Simulation summary

Compound	Symmetry	Case	Functional	Remark	Result
NbTaAl6	C2/m	-	LDA	-	calculated band gap Eg 0.0 eV
rhombohedral zinc metasilicate	R3c, no. 161	-	r2SCAN	-	conduction-band effective mass 0.34 m₀
YZrSb2	R-3m	-	PET-OMAD-S (machine-learned potential)	without LO-TO splitting	highest optical phonon frequency at Γ 199 cm⁻¹
Cu2HgTiSSe3	Cm	+4.5% shear strain between [001] and [010]	SevenNet-l3i5+D3(BJ) (machine-learned potential)	-	wavenumber of the lowest-lying optical phonon at the Brillouin zone centre (negative if imaginary) 28.15 cm⁻¹
cubic F6SrTe	Fm-3m, no. 225	on the lattice of CaTeF6	DD-r2SCANH	-	calculated band gap Eg 8.2 eV
HgSiTe	Pmn21	-	PBEsol	-	enthalpy of formation 0.1 eV per atom
tetragonal CaCu2GeTi	I-4m2, no. 119	on the lattice of CaTiIr2Ge	PBEsol	doubtful	electron-phonon resistivity at 300 K 90 μΩ·cm
rhombohedral NaO3Ru	R-3c, no. 167	-	HSE06	-	volume 11 Å³/atom
trigonal Br2ClCs3	P-3m1, no. 164	-	MACE-MPA-0 (machine-learned potential)	-	K0 11 GPa
CdNi	R-3m	-	PBEsol	-	ρλ product along [001] 9.029 10⁻¹⁶ Ω m²
monoclinic B2PbS3Se	C2, no. 5	-	HSE06	-	calculated band gap Eg 2.9 eV
triclinic AgCdO3SV	P1, no. 1	-	PBEsol	-	mass density 4.812 g/cm^3; average nearest-neighbour interatomic distance 1.919 Å; lattice constant a 5.102 Å; lattice parameter b 5.354 Å; average distance from the Cd site to its 3 nearest neighbors 2.204 Å
BaYCuSe3	Cmcm	-2% biaxial strain in the (001) plane	r2SCAN	-	εs 14
rhombohedral Cs2N2Se	R-3m, no. 166	-	HSE06	-	wavenumber of the lowest-lying optical phonon at the Brillouin zone centre (negative if imaginary) 55.96 cm⁻¹
Li3CeBi2	P-3m1	-	WC	-	net spin moment 0.2 μ_B/atom
trigonal C4Si3Ti	P3m1, no. 156	+1.6% uniaxial strain along [1-100]	PBEsol	-	calculated band gap Eg 1.0 eV
trigonal NTaTi	P-3m1, no. 164	-	PET-MAD-S 1.6 (machine-learned potential)	-	enthalpy of formation -1.2 eV per atom
monoclinic Ba3Ge2Se8Sr	Pm, no. 6	-	PBEsol	-	volume 29 Å³/atom
rhombohedral Lu2NSn	R-3m, no. 166	-	r2SCAN	-	mass density 10.56 g/cm^3; average nearest-neighbour interatomic distance 2.552 Å; lattice constant a 3.442 Å; c lattice constant 22.19 Å; average distance from the Lu site to its 3 nearest neighbors 2.356 Å
orthorhombic CuLa2PdZn4	Amm2, no. 38	-	PBEsol	without LO-TO splitting	highest optical phonon frequency at Γ 180 cm⁻¹
CaZn3	Pm-3m	-	PBEsol+D3(BJ)	-	calculated band gap Eg 0.0 eV
trigonal AlBaGa3O8Sr	P3, no. 143	-	PBEsol+D3	doubtful: it includes the strain energy of another functional's geometry	enthalpy of formation -2.6 eV per atom
orthorhombic AlCuSc2	Amm2, no. 38	-	rev-vdW-DF2	-	density of states within about 0.2 eV of the Fermi energy 0.953 states/eV per atom; ⟨vF⟩ 2.579 10⁵ m/s
Hg2CuTi-type CoGaTi2	-	-	PBEsol+SOC	-	density of states within about 0.2 eV of the Fermi energy 0.904 states/eV per atom; highest spin moment of any atom 1.098 Bohr magnetons; max. abs. orbital moment on a single atom 0.022 Bohr magnetons